DFT results

With DFT-PBEsol, we obtain for MgPdGa (P-6m2) an electronic density of states near the Fermi level (within about 0.2 eV) of 0.274 states/eV per atom, a mean Fermi speed of 9.151 10⁵ m/s, an arithmetic mean of the Voigt and Reuss shear moduli of 43.09 GPa, a Hill Young's modulus E_H of 113.0 GPa, a stiffness matrix element C11 of 203.3 GPa and a stiffness matrix element C12 of 105.6 GPa. With WC, we obtain for Al₂AgCuO₄ (P6̄m2, hexagonal) (periodic 1/1 multilayer) (remark: doubtful) a hole effective mass (harmonic mean over directions) of 7.725 m_0. Calculations on Au₄Mg₂Se₅S₃ (P1, triclinic) with PBEsol0 yield a calculated bandgap of 1.63 eV. Calculations on tetragonal BaO₂ (+2.4% [001]/[110] shear strain) with DFT-r2SCAN yield a softest optical mode frequency at q = 0 (negative if unstable) of 168.5 cm^-1, an average ε_∞ of 3.359 and a n_avg (long-wavelength limit, mean over directions) of 1.833. In experiments on unstrained BaO2 (I4/mmm), the refractive index is 1.85 (at 589 nm, greatest principal value). Calculations on PtIrW₂ (Cmmm, orthorhombic) with OFR2 yield an electronic density of states near the Fermi level (within about 0.2 eV) of 0.583 states/eV per atom and a mean Fermi speed of 4.833 10⁵ m/s. With DFT-HSE06, we obtain for TiW₃ (Pmm2, orthorhombic) a calculated bandgap of 0.00 eV. Calculations on NiCaC (P4₂/mmc, tetragonal) (in the CaNiN lattice) with HSE12s yield a softest optical mode frequency at q = 0 (negative if unstable) of 108.9 cm^-1. Calculations on NiIr₂ (P3̄m1, trigonal) ([112̄0] axis strained uniaxially by +2%) with DFT-HSE06 yield an average volume per atom of 13.5 Å3/atom. Calculations on CuAgCoBr4 (I-4) with BEEF-vdW yield a heat of formation of -0.51 eV per atom. Calculations on Al₂Se₅ (I4/m, tetragonal) with DFT-PBEsol yield a bulk elastic modulus of 27 GPa. With DFT-HSE06, we obtain for ordered Mg₀.₂Zn₀.₈O (C2/m, monoclinic) a unit-cell edge length a of 9.989 angstrom, a length of lattice vector b of 3.015 angstrom, a c of 7.378 angstrom, a ρ_calc of 6.283 g cm⁻³, an average nearest-neighbor distance ⟨d_NN⟩ of 2.119 angstrom and a lattice parameter β (conventional cell) of 119.5 degrees. With DFT-PBEsol, we obtain for V2Mn3Al (Cmmm) (+0.8% uniaxial strain along [100]) (remark: doubtful) a net spin moment of 0.30 μB per atom.